Compound	Symmetry	Functional	Remark	Mixing energy relative to HfS2 and HfSe2 in the P-3m1 structure [meV/atom]
HfSeS	C2/m	LDA	doubtful: it includes the strain energy of another functional's geometry	-0.471